When TaNbW2Si8 (Cmm2) (Cmm2 order with 25% unlike pairs) is calculated with GGA-PBE (remark: doubtful: it includes the strain energy of another functional's geometry), the energy measured from that of the Cmm2 ordering with an unlike-pair fraction of 50% is 4.509 meV/atom.